Calculated properties

Cd3Mg2S6Zn (P2/m) (-3% uniaxial strain along [001]) was studied in DFT (r2SCAN) (remark: doubtful: the cell's symmetry or starting geometry may have kept it from a lower structure), where its mean nearest-neighbor separation equals 2.605 Å, its min. Cd–1NN distance equals 2.619 Å and its maximum distance from Cd to its first-shell neighbors equals 2.680 Å. Within HSE06+D3, nitrogen (N) (R-3c) (at 1 GPa) is found to have a mean nearest-neighbor separation of 1.102 Å, a min. N–1NN distance of 1.101 Å and a maximum distance from N to its first-shell neighbors of 1.102 Å. Within DFT (PBEsol), Fe3Ir2Ni6Pd (Pmm2) (+2.4% biaxial strain in the (001) plane, other dimensions held) is found to have a mean nearest-neighbor separation of 2.542 Å, a min. Ni–1NN distance of 2.484 Å and a maximum distance from Ni to its first-shell neighbors of 2.656 Å. C6CoCu3N6 (P-31m) (on the lattice of CoAg3C6N6) was studied in DFT (r2SCAN), where its mean nearest-neighbor separation equals 1.354 Å and its mean Cu-site bond distance (CN = 2) equals 1.882 Å. Ni3Se4Tl2 (Fmmm) (+2.4% shear strain between [010] and [100]) was studied in hybrid DFT (HSE06), where its mean nearest-neighbor separation equals 2.574 Å, its min. Tl–1NN distance equals 3.465 Å and its maximum distance from Tl to its first-shell neighbors equals 3.905 Å. Within DFT (r2SCAN), CGe5 (Fmmm) (on the lattice of Si5C) is found to have a mean nearest-neighbor separation of 2.128 Å and an average distance from the Ge site to its first coordination shell of 2.285 Å. Within DFT (r2SCAN), Ti3Ni3Si2Ge (P-6) (on the lattice of Ti3Pd3Si2Ge) is found to have a mean nearest-neighbor separation of 2.528 Å and a mean Ni-site bond distance (CN = 4) of 2.471 Å. Within DFT (r2SCAN), Ag2BiGaSe4 (C2/m) (on the lattice of Ag2BiInSe4) is found to have a mean nearest-neighbor separation of 2.784 Å and a mean Ga-site bond distance (CN = 6) of 2.746 Å. MnS6Y2Zr (R3) (spins up-up-down) was studied in DFT (PBEsol), where its mean nearest-neighbor separation equals 2.530 Å. Zn2Gd (Fd-3m) (+2% uniaxial strain along [110], other dimensions held) was studied in DFT (PBEsol), where its mean nearest-neighbor separation equals 2.857 Å, its min. Zn–1NN distance equals 2.696 Å and its maximum distance from Zn to its first-shell neighbors equals 2.750 Å. Li3LaAs2 (P-3m1) was studied in DFT (r2SCAN) (remark: doubtful), where its mean nearest-neighbor separation equals 2.707 Å. Cu2MoPt3 (P4/mmm) (+1% biaxial strain in the (001) plane, other dimensions held) was studied in DFT (r2SCAN), where its mean nearest-neighbor separation equals 2.678 Å, its min. Cu–1NN distance equals 2.635 Å and its maximum distance from Cu to its first-shell neighbors equals 2.796 Å. Hf5Bi4 (I4/m) (+1.6% biaxial strain in the (001) plane, other dimensions held) was studied in DFT (r2SCAN), where its mean nearest-neighbor separation equals 3.017 Å, its min. Hf–1NN distance equals 2.999 Å and its maximum distance from Hf to its first-shell neighbors equals 3.851 Å. S7Sn4Te (P3m1) (on the lattice of W4S7Te) was studied in rVV10, where its mean nearest-neighbor separation equals 2.596 Å and its mean Sn-site bond distance (CN = 6) equals 2.631 Å. Within DFT (r2SCAN), Cu2MgO3 (Pmmn) (+2.25% shear strain between [001] and [010]) is found to have a mean nearest-neighbor separation of 1.934 Å, a min. Cu–1NN distance of 1.900 Å and a maximum distance from Cu to its first-shell neighbors of 2.021 Å. Within DFT (PBEsol), Mo7Ru (Im-3m) (on the lattice of V7Ru) is found to have a mean nearest-neighbor separation of 2.558 Å and a mean Mo-site bond distance (CN = 8) of 2.558 Å. Within DFT (r2SCAN), Li2MnSe4Sn (I-4) (+3% biaxial strain in the (110) plane, other dimensions held) is found to have a mean nearest-neighbor separation of 2.578 Å, a min. Li–1NN distance of 2.606 Å and a maximum distance from Li to its first-shell neighbors of 2.676 Å. FeNi (P4/mmm) (on the lattice of FePt) was studied in DFT (PBEsol), where its mean nearest-neighbor separation equals 2.657 Å and its mean Ni-site bond distance (CN = 12) equals 2.667 Å. Within DFT (r2SCAN), cobalt monoboride (CoB) (Pnma) (+1.5% shear strain between [100] and [010]) is found to have a mean nearest-neighbor separation of 1.950 Å, a min. Co–1NN distance of 2.065 Å and a maximum distance from Co to its first-shell neighbors of 2.145 Å. Within DFT (r2SCAN), CoY (Cmcm) (-3% uniaxial strain along [100], other dimensions held) is found to have a mean nearest-neighbor separation of 2.530 Å, a min. Y–1NN distance of 2.836 Å and a maximum distance from Y to its first-shell neighbors of 3.051 Å. Within DFT (r2SCAN), PSbTi2 (P63/mmc) (+2% uniaxial strain along [11-20], other dimensions held) is found to have a mean nearest-neighbor separation of 2.552 Å, a min. Sb–1NN distance of 2.827 Å and a maximum distance from Sb to its first-shell neighbors of 2.838 Å. RuTi (Pm-3m) (on the lattice of TiCo) was studied in DFT (PBEsol), where its mean nearest-neighbor separation equals 2.545 Å and its mean Ru-site bond distance (CN = 8) equals 2.545 Å. Within r²SCAN+D3(BJ), HfPt2Se4Te2 (Cm) (+2% biaxial strain in the (001) plane, other dimensions held) is found to have a mean nearest-neighbor separation of 2.598 Å, a min. Te–1NN distance of 2.640 Å and a maximum distance from Te to its first-shell neighbors of 2.930 Å. AgF6Na2Tl (R3) (-3% biaxial strain in the (11-20) plane, other dimensions held) was studied in hybrid DFT (HSE06), where its mean nearest-neighbor separation equals 2.191 Å, its min. Na–1NN distance equals 2.206 Å and its maximum distance from Na to its first-shell neighbors equals 2.356 Å.